DFT results

[r²SCAN] BaSrSe2O6 in R-3, Sb substituting for Se, 1 in 8 (remark: doubtful: the result may have an error that comes from the set-up or the analysis): largest single-site spin moment (m_max) = 0.156 μB